r²SCAN+SOC gives n-type carriers in magnesium rhodium beryllium boride (Mg₂Rh₅BeB₂) [P4/mbm] (remark: The undoped crystal's own electrons and holes change the coefficient by 10 μV/K or more up to 10²¹ per cm³ at 300 K, up to 10²¹ at 600 K and up to 10²¹ at 900 K, and the second set's often at heavier doping and lower temperature too. Those values, of which some even have their sign reversed, hang on the overlap, and on giving electrons and holes the same relaxation time. r2SCAN can close a real gap) a Seebeck coefficient S at room temperature and doping concentration 1e+18 cm⁻³ of 1 μV K⁻¹, a Seebeck coefficient S at room temperature and doping concentration 1e+19 cm⁻³ of 1 μV K⁻¹, a Seebeck coefficient S at room temperature and doping concentration 1e+20 cm⁻³ of 1 μV K⁻¹ and a Seebeck coefficient S at room temperature and doping concentration 1e+21 cm⁻³ of 2 μV K⁻¹. r²SCAN+SOC gives n-type carriers in strontium tin vanadium oxide (SrSnV₂O₈) [C2/c] a Seebeck coefficient S at room temperature and doping concentration 1e+18 cm⁻³ of -714 μV K⁻¹, a Seebeck coefficient S at room temperature and doping concentration 1e+19 cm⁻³ of -516 μV K⁻¹, a Seebeck coefficient S at room temperature and doping concentration 1e+20 cm⁻³ of -319 μV K⁻¹ and a Seebeck coefficient S at room temperature and doping concentration 1e+21 cm⁻³ of -132 μV K⁻¹.